the aqueous cleavage of the Si-Si bond of SiH2(SiH3)-SiH3 (a cluster model of silicon) by OH⁻ with N(CH3)4⁺, 3 further explicit waters, etchant at 1 mol/L, its parts already together, associative path by ωB97M-V/C-PCM//B3LYP-D4 (remark: this method missed its lab check) -> ΔGRC relative to isolated reactants (T = 25 °C) 40.2 kJ mol⁻¹, G(TS1) − G(separated reactants) for Si–O formation at 25 °C 36.1 kJ mol⁻¹, G_rel of the 1st intermediate (adduct, T = 25 °C, referenced to separated reactants) 16.4 kJ mol⁻¹, G(INT2) − G(separated reactants) at 25 °C (bond broken, new group on the center) 22.8 kJ mol⁻¹, Gibbs free energy change from the separated reactants to the product complex at 25 °C -80.6 kJ mol⁻¹
H-covered Si(001)-2×1, reaction Sn (second layer) + Si (top layer) → Sn (top layer) + Si (second layer) (direct exchange between the top two layers; the two bonded atoms swap places directly, with no adatom or vacancy to help), 2.36 nm² cell by r2SCAN+rVV10 -> ZPE correction to Ea -0.10 eV, zero-point vibrational contribution to the energy of reaction -0.03 eV
interstitial Sn in amorphous Si3N4, charge 0, mean over cells by r²SCAN (remark: a learned potential made the glass; the guest binds to a flaw of the glass in some cells) -> QTAIM charge of Sn at the start of migration 1.19 e, N↑ − N↓ in the initial state of migration 0 μ_B, dNN(Sn) in the initial state of migration 2.24 Å, E_strain(IS) of the amorphous host, migration 3.92 eV
the gas-phase reaction cyclo[CHCHCHCHCHCHCHCH] → cyclo[CCHCHCCHCHCHCH] + H2 by r2SCAN+rVV10//PBE0-D3(BJ) (remark: not checked against measurements) -> molar enthalpy of reaction at 298 K 269.3 kJ mol⁻¹